Computed values

At the r2SCAN level, YMgZn4 [#191] shows a plasma frequency of 5.82 eV, a rms Fermi velocity of 6.97 ×10⁵ m/s, a resistivity times mean free path of 10.7 ×10⁻¹⁶ Ω m², a lowest plasma frequency of 5.54 eV, a highest plasma frequency of 5.96 eV and a resistivity times mean free path along best axis of 10.2 ×10⁻¹⁶ Ω m². At the r2SCAN level, Y2AuZn [#123] shows a plasma frequency of 3.83 eV, a rms Fermi velocity of 4.73 ×10⁵ m/s, a resistivity times mean free path of 16.6 ×10⁻¹⁶ Ω m², a lowest plasma frequency of 2.83 eV, a highest plasma frequency of 4.25 eV and a resistivity times mean free path along best axis of 13.6 ×10⁻¹⁶ Ω m². At the r2SCAN level, La3Ag4Zn4 [#71] shows a plasma frequency of 3.17 eV, a rms Fermi velocity of 3.27 ×10⁵ m/s, a resistivity times mean free path of 17.2 ×10⁻¹⁶ Ω m², a lowest plasma frequency of 2.72 eV, a highest plasma frequency of 3.73 eV and a resistivity times mean free path along best axis of 12.6 ×10⁻¹⁶ Ω m². According to r²SCAN+rVV10, Sr2LaN2 [#166] has a plasma frequency of 2.15 eV, a rms Fermi velocity of 5.10 ×10⁵ m/s, a resistivity times mean free path of 54.1 ×10⁻¹⁶ Ω m², a lowest plasma frequency of 0.34 eV, a highest plasma frequency of 2.62 eV and a resistivity times mean free path along best axis of 36.4 ×10⁻¹⁶ Ω m². At the r2SCAN level, ScMnCoSi2 [#119] shows a plasma frequency of 3.63 eV, a rms Fermi velocity of 4.31 ×10⁵ m/s, a resistivity times mean free path of 18.0 ×10⁻¹⁶ Ω m², a lowest plasma frequency of 3.00 eV, a highest plasma frequency of 4.63 eV and a resistivity times mean free path along best axis of 11.8 ×10⁻¹⁶ Ω m². According to r2SCAN, YNi2P2 [I4/mmm] has a plasma frequency of 4.18 eV, a rms Fermi velocity of 5.45 ×10⁵ m/s, a resistivity times mean free path of 15.9 ×10⁻¹⁶ Ω m², a lowest plasma frequency of 3.99 eV, a highest plasma frequency of 4.52 eV and a resistivity times mean free path along best axis of 13.3 ×10⁻¹⁶ Ω m². According to r2SCAN, Rh5IrPt4 [#123] has a plasma frequency of 6.87 eV, a rms Fermi velocity of 4.41 ×10⁵ m/s, a resistivity times mean free path of 5.11 ×10⁻¹⁶ Ω m², a lowest plasma frequency of 5.72 eV, a highest plasma frequency of 7.37 eV and a resistivity times mean free path along best axis of 4.35 ×10⁻¹⁶ Ω m². According to r2SCAN, Ti3Ta3Ir2 [R32] has a plasma frequency of 3.54 eV, a rms Fermi velocity of 3.66 ×10⁵ m/s, a resistivity times mean free path of 15.4 ×10⁻¹⁶ Ω m², a lowest plasma frequency of 3.51 eV, a highest plasma frequency of 3.61 eV and a resistivity times mean free path along best axis of 14.6 ×10⁻¹⁶ Ω m².